Calculated properties

HSE06 with spin–orbit coupling gives Sr3Co(CN)3 (#176) a undoped carriers of each sign (900 K) of 1.2e+16 per cm³.
DFT-r2SCAN predicts that BaZr2F11 (#72) (remark: has imaginary modes; without LO-TO splitting) has a highest zone-center phonon of 590 cm⁻¹.
r2SCAN+rVV10 and r2SCAN gives TeSe (#1) a strongest infrared line of 99 cm-1, a strongest infrared line's intensity of 58.0 km/mol, a total infrared intensity of 236 km/mol and a highest polar longitudinal frequency of 204 cm-1.
DFT-r2SCAN gives ZnGa2GeN4 (#121) (at a temperature of 600 K) a cubic forces at classical thermal displacements percent of harmonic of 20, a four phonon percent of heat carrying phonons scattering of 8 and a tunnelling percent of conductivity of 1.
HSE06 with spin–orbit coupling gives mobile electrons in Ag2GaAlO4 (#82) a Seebeck coefficient at 900 K (doping 1e+18 per cm³) of -495 μV/K, a Seebeck coefficient at 900 K (doping 1e+19 per cm³) of -300 μV/K and a Seebeck coefficient at 900 K (doping 1e+20 per cm³) of -126 μV/K.
r2SCAN with spin–orbit coupling gives mobile holes (h⁺) in 2H-MoSe2 (remark: The undoped crystal's own electrons and holes change the coefficient by 10 μV/K or more up to 10¹⁸ per cm³ at 900 K, and the second set's often at heavier doping and lower temperature too. Those values hang on the gap, and on giving electrons and holes the same relaxation time. r2SCAN usually makes a gap too narrow. HSE06 gives these bands a gap of 1.37 eV) a Seebeck coefficient at 300 K (doping 1e+18 per cm³) of 479 μV/K, a Seebeck coefficient at 300 K (doping 1e+19 per cm³) of 284 μV/K, a Seebeck coefficient at 300 K (doping 1e+20 per cm³) of 120 μV/K and a Seebeck coefficient at 300 K (doping 1e+21 per cm³) of 44 μV/K.
r2SCAN+rVV10 gives Sb2AsSe2 (#12) (at a temperature of 600 K) a cubic forces at classical thermal displacements percent of harmonic of 25, a four phonon percent of heat carrying phonons scattering of 21 and a tunnelling percent of conductivity of 16.
r2SCAN with spin–orbit coupling gives electrons in Ba2SrF6 (Immm) a Seebeck coefficient at 900 K (doping 1e+18 per cm³) of -558 μV/K, a Seebeck coefficient at 900 K (doping 1e+19 per cm³) of -362 μV/K, a Seebeck coefficient at 900 K (doping 1e+20 per cm³) of -180 μV/K and a Seebeck coefficient at 900 K (doping 1e+21 per cm³) of -88 μV/K.
DFT-r2SCAN predicts that Ca2ScOsO6 (P21/c) (at 600 K) has a median free path (heat carriers) of 18 nm, a median speed (heat carriers) of 3.5 km/s and a median lifetime (heat carriers) of 4.6 ps.
DFT-r2SCAN gives Sc2CrTeO8 (#65) (at a temperature of 600 K) a cubic forces at classical thermal displacements percent of harmonic of 20, a four phonon percent of heat carrying phonons scattering of 7 and a tunnelling percent of conductivity of 9.
r2SCAN with spin–orbit coupling predicts that mobile electrons in LiReO2F4 (#113) (remark: The electrons are so heavy that they may hop rather than move in bands, which the calculation assumes) has a Seebeck coefficient at 600 K (doping 1e+18 per cm³) of -863 μV/K, a Seebeck coefficient at 600 K (doping 1e+19 per cm³) of -664 μV/K, a Seebeck coefficient at 600 K (doping 1e+20 per cm³) of -466 μV/K and a Seebeck coefficient at 600 K (doping 1e+21 per cm³) of -265 μV/K.
DFT-r2SCAN predicts that RbNdP4O12 (#15) (at a temperature of 600 K) has a lattice thermal conductivity within one 100 nm grain (a) of 0.96 W/(m K), a lattice thermal conductivity within one 100 nm grain (b) of 0.92 W/(m K) and a lattice thermal conductivity within one 100 nm grain (c) of 0.82 W/(m K).
HSE06 with spin–orbit coupling gives mobile electrons in zinc blende MgS a highest power factor over relaxation time (300 K) of 6.3 ×10¹⁰ W/(m K² s), a highest power factor over relaxation time (600 K) of 22 ×10¹⁰ W/(m K² s) and a highest power factor over relaxation time (900 K) of 43 ×10¹⁰ W/(m K² s).
HSE06 with spin–orbit coupling predicts that mobile holes (h⁺) in SrTiSi2O7 (#63) has a Seebeck coefficient at 600 K (doping 1e+18 per cm³) of 715 μV/K, a Seebeck coefficient at 600 K (doping 1e+19 per cm³) of 516 μV/K, a Seebeck coefficient at 600 K (doping 1e+20 per cm³) of 318 μV/K and a Seebeck coefficient at 600 K (doping 1e+21 per cm³) of 122 μV/K.
r2SCAN with spin–orbit coupling gives La3TiP5 (#193) (remark: The undoped crystal's own electrons and holes change the coefficient by 10 μV/K or more up to 10²¹ per cm³ at 300 K, up to 10²¹ at 600 K and up to 10²¹ at 900 K, and the second set's often at heavier doping and lower temperature too. Those values hang on the overlap, and on giving electrons and holes the same relaxation time. r2SCAN can close a real gap. HSE06 gives these bands no gap) a undoped Seebeck coefficient (a, 300 K) of 31 μV/K, a undoped Seebeck coefficient (a, 600 K) of 52 μV/K, a undoped Seebeck coefficient (a, 900 K) of 60 μV/K, a undoped Seebeck coefficient (c, 300 K) of 8 μV/K, a undoped Seebeck coefficient (c, 600 K) of 12 μV/K and a undoped Seebeck coefficient (c, 900 K) of 17 μV/K.
HSE06 with spin–orbit coupling gives mobile holes (h⁺) in MgCdZn2Te4 (#121) a Seebeck coefficient at 900 K (doping 1e+18 per cm³) of 636 μV/K, a Seebeck coefficient at 900 K (doping 1e+19 per cm³) of 438 μV/K, a Seebeck coefficient at 900 K (doping 1e+20 per cm³) of 248 μV/K and a Seebeck coefficient at 900 K (doping 1e+21 per cm³) of 97 μV/K.